DFT results

GGA-PBEsol gives monoclinic ordered Sc0.5In0.5N (C2/m, monoclinic) (remark: doubtful) a hole eff. mass (directional harmonic avg.) of 0.603 m_e.
r²SCAN gives monoclinic ordered GeSe0.5Te0.5 (Cm, monoclinic) (biaxial ε∥ = -2%, (010) plane) a hole eff. mass (directional harmonic avg.) of 0.180 m_e, an energy relative to the unstrained structure of 5.267 meV per atom and a ⟨σ∥⟩ (tension positive) of -1.609 GPa.
revPBE predicts that orthorhombic Ba2 O6 Sn1 Ti1 (Pmm2, orthorhombic) (at 3 GPa) (remark: doubtful) has a hole eff. mass (directional harmonic avg.) of 1.134 m_e.
GGA-PBE gives trigonal Al3 As1 P2 (P3m1, trigonal) (biaxial ε∥ = +1.6%, (0001) plane) a hole eff. mass (directional harmonic avg.) of 0.300 m_e, an energy relative to the unstrained structure of 5.748 meV per atom and a ⟨σ∥⟩ (tension positive) of 2.631 GPa.
GGA-PBEsol gives tetragonal O6 Pb2 Sn1 Ti1 (P4/mmm, tetragonal) a hole eff. mass (directional harmonic avg.) of 0.468 m_e.
GGA-PBEsol gives HfSi3O8 (P2/m) (on the lattice of GeSi3O8) a hole eff. mass (directional harmonic avg.) of 1.518 m_e.
GGA-PBE predicts that hexagonal B1 Ca1 F10 P1 (P-62m, hexagonal) (remark: doubtful) has a hole eff. mass (directional harmonic avg.) of 4.015 m_e.
GGA-PBE gives hexagonal C1 Ca1 F1 K1 O3 (P-6m2, hexagonal) (biaxial ε∥ = +2%, (0001) plane) (remark: doubtful) a hole eff. mass (directional harmonic avg.) of 1.681 m_e.
GGA-PBEsol gives In3GaAlP5 (Imm2) (+3.6% shear strain between [100] and [010]) a hole eff. mass (directional harmonic avg.) of 0.184 m_e, an energy relative to the unstrained structure of 2.393 meV per atom and a shearing stress (τ) of 0.915 GPa.
r²SCAN predicts that HgZnS2 (P63mc) (+6.75% shear strain between [1-100] and [0001]) has a hole eff. mass (directional harmonic avg.) of 0.290 m_e, an energy relative to the unstrained structure of 6.497 meV per atom and a shearing stress (τ) of 1.364 GPa.
PBE+D3 predicts that monoclinic H1 La1 O2 (P21/m, monoclinic) (biaxial ε∥ = -4.5%, (001) plane) has a hole eff. mass (directional harmonic avg.) of 3.040 m_e.
GGA-PBEsol gives monoclinic Al1 As6 Ga4 In1 (Cm, monoclinic) (biaxial ε∥ = +1.2%, (001) plane) a hole eff. mass (directional harmonic avg.) of 0.070 m_e, an energy relative to the unstrained structure of 3.120 meV per atom and a ⟨σ∥⟩ (tension positive) of 1.730 GPa.